Computed values

* otherwise H-passivated Si(001)-(2×1) surface, band of the twist of GeH2 bonded to two Si (mixed with the wag of GeH2 bonded to two Si; one mode per cell) at the reacting site before the step Cl* + H* → HCl(g) (with both atoms from the first of two neighbouring top atoms that aren't dimerised (SiH-Cl and GeH-H); each site atom also has an outer H), 2.4 nm² cell: PBEsol harmonic wavenumber 556 cm-1
* monoclinic HfO2, Y_Hf–N_O pair, charge +4, at a 3-fold site of O, C1 symmetry, local vibrational mode: the highest of 3, mainly a stretch of O-N: HSE06 at r2SCAN's lattice (remark: its lab check passed, but had no case like this) harmonic wavenumber 1475 cm-1
* α-cristobalite SiO2(101) with 4.9 single silanols per nm², loss peak (mostly the O-H stretch of weakly hydrogen-bonded OH bonded to Si) in the infrared difference spectrum (after less before, reacting groups only, field normal to the surface, 20 cm-1 line width) of the step O-H* + SiMe3Cl → O-SiMe2Cl* + CH4, 1.6 nm² cell: r2SCAN+rVV10 (remark: such values missed their lab check in r2SCAN+rVV10; the product may have lower forms) harmonic wavenumber 3692 cm-1
* NH2/NH-terminated β-Si3N4(0001) (6.0 NH2 nm⁻², 6.0 NH nm⁻²), band of the Si-N stretch of NH2 bonded to Si (mixed with the motion of the slab's own bonds; 2 modes per cell) at the reacting site before the step N-MoF5* + NH3 → N-MoF4(NH2)* + HF (earlier: MoF6 binds at N-H and loses F as HF; one surface proton had also moved), 1.5 nm² cell: r2SCAN+rVV10 (remark: such values missed their lab check in r2SCAN+rVV10) intensity-weighted band center in the harmonic approximation 866 cm-1, vibrational wavenumber in the harmonic approximation with hydrogen exchanged for deuterium 822 cm-1